DFT results

| formula | space group | case | method | remark | result |
|---|---|---|---|---|---|
| Sr3LiPd3 | Cmcm | +5.4% shear strain between [010] and [100] | GGA-PBEsol | - | calculated VBM–CBM gap 0.0 eV |
| LiAlSe2 | I-42d | - | GGA-PBEsol | - | crystallographic density Dx 3.478 g/cm3; average nearest-neighbor distance ⟨dNN⟩ 2.431 Å; cell length a 5.851 Å; lattice constant c 10.70 Å; average of the 4 shortest interatomic distances from the Li site 2.535 Å |
| SnZnSeTe | R3m | - | HISS | - | calculated VBM–CBM gap 0.7 eV |
| Ti2Br5F | Amm2 | - | HSE06+D3 | - | calculated minimum direct energy gap 1.661 eV |
| TaFe2Al | P4/mmm | on the lattice of VFe2Al | PET-OMat-S (machine-learned potential) | - | frequency of the lowest Γ-point optical mode (negative values denote imaginary frequencies) 173.8 cm^-1 |
| MgGe2O5 | Cmcm | - | MACE-MPA-0 (machine-learned potential) | - | frequency of the lowest Γ-point optical mode (negative values denote imaginary frequencies) 115.7 cm^-1 |
| LiTiPt2 | P4/mmm | - | MACE-MPA-0 (machine-learned potential) | - | elastic stiffness constant C11 150.4 GPa; elastic stiffness constant C12 163.0 GPa; elastic stiffness constant C13 114.1 GPa; elastic stiffness constant C33 261.9 GPa; elastic stiffness constant C44 54.87 GPa |
| MgCdSTe | R3m | - | GGA-PBEsol | - | volume 28 Å³ per atom |
| La3YSc2O9 | P3m1 | - | GGA-PBEsol | - | volume 14 Å³ per atom |
| ScAu6Zn | P4/mmm | on the lattice of TiAu6Zn | GGA-PBEsol | - | calculated VBM–CBM gap 0.0 eV |
| post-perovskite MgGeO3 | Cmcm | -1% biaxial strain in the (001) plane | rigid-ion Morse (force field) | - | strain energy 2.455 meV/atom; direction-averaged in-plane stress σip (positive for tension) -4.300 GPa |
| Co2Fe2PtNi3 | I4mm | - | GGA-PBEsol | without LO-TO splitting | highest optical phonon frequency at Γ 276 cm^-1 |